Computed values

NiSi(010) (clean surface, Pnma indexing, b = shortest axis), Si atom (in C6H18N3Si; bonded to 3 N, and to Si of the surface) of reacted SiH(NMe2)3 (split into C6H18N3Si (on Si) and H (on Ni)), coverage 0.89 per nm² by r2SCAN+rVV10 (remark: the thin slab distorts; the surface is metastable, as it has a lower form; other products may be lower) -> shortest bond length Si-N 1.72 Å, longest bond length Si-N 1.91 Å, bond length Si-Si (to the surface) 2.37 Å, height above the adsorbate-free surface's top heavy atom 2.1 Å